Calculated properties

Within r2SCAN, the (112) surface of TiZnGa2 (P42/mmc) is found to have a workfunction of 4.52 eV.
MgCaSe2 (R-3m) was studied in r2SCAN+rVV10, where its density ρ equals 4.02 g/cm³, its ΔE vs. competing phases equals 20 meV/atom and its E_coh equals 4.24 eV per atom.
HfTiIr6 (Fm-3m) was studied in r2SCAN, where its density ρ equals 19.33 g/cm³, its ΔE vs. competing phases equals 18 meV/atom, its E_coh equals 7.52 eV per atom and its electronic DOS g(E_F) equals 0.66 per eV per atom.
AlLaTeO6 (P-31c) was studied in r2SCAN, where its bulk modulus K equals 150 GPa.
NbCuK2Se4 (Fddd) was studied in r2SCAN+rVV10, where its density ρ equals 4.03 g/cm³, its ΔE vs. competing phases equals 8 meV/atom and its E_coh equals 4.02 eV per atom.
Ga2AgNaO4 (P-3m1) was studied in HSE06, where its volume per atom equals 11.1 Å^3/atom.
The (10-10) surface of Fe2P (P-62m) was studied in r2SCAN, where its workfunction equals 4.65 eV.
FeNi7O8 (Fm-3m) was studied in r2SCAN+U, where its formation enthalpy equals -1.25 eV per atom.
Al2Ga4O9 (C2/m) was studied in HSE06, where its calculated min. direct gap equals 4.91 eV, its calculated E_g^SOC equals 4.79 eV, its density ρ equals 5.18 g/cm³ and its ΔE vs. competing phases equals 22 meV/atom.
a Ga2Pd2La(103) slab (I4/mmm) was studied in the study of adsorption in HSE06+D4 (starting from r2SCAN's structures), where its ΔE_ads of H (HSE06-D4) equals -0.72 eV, its CO adsorption energy (HSE06+D4) equals -1.24 eV and its HSE06+D4 adsorption energy difference ΔE_H* − ΔE_CO* equals 0.52 eV.
Within r2SCAN, GaFe (Pmna) is found to have a largest local moment of 2.56 Bohr magnetons, a saturation magnetic polarisation J_s of 0.00 T, an abs((N_↑ − N_↓)/(N_↑ + N_↓)) at E_F of 0.00 % and an energy gain of the FM state over the most stable alternative spin configuration of -4 meV per magnetic atom.
Within r2SCAN+rVV10, a (213)-oriented surface of wulfenite (MoPbO4) (I41/a) is found to have a γ_surf of 0.49 J m-2.
Within r2SCAN, GaHg4Cu3 (P4/mmm) is found to have a volume per atom of 17.5 Å^3/atom.
Within G0W0@r2SCAN, ZnK4As2 (R-3m) is found to have a calculated electronic energy gap E_g in the G0W0 approximation of 1.96 eV.
Al5GaO9 (C2/m) was studied in HSE06, where its calculated min. direct gap equals 5.87 eV.
Within r2SCAN, La2OTe2 (P21/c) is found to have a shear modulus of elasticity of 17 GPa and a Young's modulus of 46 GPa.
Ga2TlKS4 (C2/c) was studied in r2SCAN, where its formation enthalpy equals -1.01 eV per atom.
PaCsO3 (Pm-3m) was studied in PBEsol, where its area-weighted mean surface energy from the Wulff construction equals 0.82 J m-2, its Wulff shape flatness equals 1, its elongation of the equilibrium crystal shape equals 1, its equilibrium crystal shape (ECS) sphericity Ψ equals 0.94 and its nanoparticle formation energy (size 5 nm) equals -2.996 eV per atom.
Within r2SCAN, Sn7Co16Fe7LiP (F-43m) is found to have a volume per atom of 12.9 Å^3/atom.
Within r2SCAN, a Zn3Tl2S4(001) slab (Ibam) is found to have a VBM depth below vacuum of 4.49 eV.
ordered In0.25Al0.75As (Pmn21) was studied in r2SCAN, where its density ρ equals 4.26 g/cm³, its ΔE vs. competing phases equals 8 meV/atom and its E_coh equals 3.64 eV per atom.
Within HSE06, KLiSn2O2F6 (Pnma) is found to have a volume per atom of 14.9 Å^3/atom.
CsNi3Sc12Ge3Te12 (P-62m) was studied in r2SCAN, where its bulk modulus K equals 33 GPa.
Au3CuY3CaSi4 (C2/m) was studied in r2SCAN, where its calculated E_g equals 0.00 eV.